Within r2SCAN with HSE06 band edges, an interstitial titanium atom (Ti(i)) in alpha-alumina (space group #167) (at the chemical-potential limit giving the lowest formation energy, Δμ(Ti) = -0.5 eV (elemental reference)) (remark: a lower state may be missing; the guest may have taken a host atom's site; an unsure finite-size correction; not checked against measurements) is found to have an E_f(q = +4, E_F = E_VBM) of -10.82 eV, an E_f(q = +3, E_F = E_VBM) of -7.66 eV and a defect formation energy E^f for a mid-gap Fermi level of 4.51 eV.
Bi on Si's site in GeSi3 (space group P-4m2) (an ordered alloy, on the 2g site with 2 Si + 2 Ge neighbours at a mean 2.38 Å, in the growth that favours it most, with chemical potentials relative to the elements of 0 eV for Bi and 0 eV for Si) was studied in r2SCAN with HSE06 band edges + a hydrogenic model with r2SCAN's band mass (remark: not checked against measurements), where its E_f(q = 0, E_F = E_VBM) equals 1.71 eV.
Within r2SCAN with HSE06 band edges, potassium incorporated on the silicon sublattice (KSi) in 4H-silicon carbide (substitutional 2a site bonded to 4 C, mean bond length at the site 1.88 Å, chemical-potential limit that minimises the formation energy, μ_K − μ_K(elemental) = 0 eV, μ_Si − μ_Si(elemental) = -0.53 eV) (remark: not converged with the cell's size; not checked against measurements) is found to have an E_f(q = +1, E_F = E_VBM) of 7.61 eV, an E_f(q = 0, E_F = E_VBM) of 8.88 eV, an E_f(q = -1, E_F = E_VBM) of 10.69 eV, an E_f(q = -2, E_F = E_VBM) of 12.96 eV and a defect formation energy E^f for a mid-gap Fermi level of 8.88 eV.
Lead incorporated on the gallium sublattice (PbGa) in CuAu-I Ga0.5Al0.5As (chemically ordered alloy, growth conditions giving the lowest formation energy, Δμ(Pb) = -0.18 eV, Δμ(Ga) = -0.9 eV with respect to elemental Pb and Ga) was studied in r2SCAN with HSE06 band edges (remark: not checked against measurements), where its E_f(q = +1, E_F = E_VBM) equals 0.03 eV, its E_f(q = 0, E_F = E_VBM) equals 1.29 eV, its E_f(q = -1, E_F = E_VBM) equals 2.93 eV and its defect formation energy E^f for a mid-gap Fermi level equals 0.95 eV.
Within r2SCAN with HSE06 band edges, lanthanum incorporated on the tin sublattice (LaSn) in rutile tin dioxide (optimal growth conditions for doping, La at -8.19 eV and Sn at -3.41 eV on a chemical-potential scale where the pure elements are 0) (remark: not checked against measurements) is found to have an E_f(q = +1, E_F = E_VBM) of 4.26 eV, an E_f(q = -1, E_F = E_VBM) of 5.17 eV and a defect formation energy E^f for a mid-gap Fermi level of 3.74 eV.
Within r2SCAN with HSE06 band edges, zinc incorporated on the yttrium sublattice (ZnY) in trigonal yttrium oxyfluoride (optimal growth conditions for doping, Zn at -2.18 eV and Y at -8.27 eV on a chemical-potential scale where the pure elements are 0) (remark: not checked against measurements) is found to have an E_f(q = +1, E_F = E_VBM) of 1.25 eV, an E_f(q = 0, E_F = E_VBM) of 2.84 eV, an E_f(q = -1, E_F = E_VBM) of 4.02 eV and a defect formation energy E^f for a mid-gap Fermi level of 0.70 eV.
Within r2SCAN with HSE06 band edges + a hydrogenic model with r2SCAN's band mass, boron incorporated on the strontium sublattice (BSr) in cubic strontium titanate (space group #221) (optimal growth conditions for doping, B at -0.66 eV and Sr at -3.26 eV on a chemical-potential scale where the pure elements are 0) (remark: not checked against measurements) is found to have an E_f(q = 0, E_F = E_VBM) of 1.61 eV.
In on Nb's site in ferroelectric LiNbO3 (space group R3c) (in the growth that favours it most, with chemical potentials relative to the elements of -2.98 eV for In and -7.72 eV for Nb) was studied in r2SCAN with HSE06 band edges (remark: an unsure finite-size correction; not checked against measurements), where its E_f(q = +4, E_F = E_VBM) equals -0.30 eV.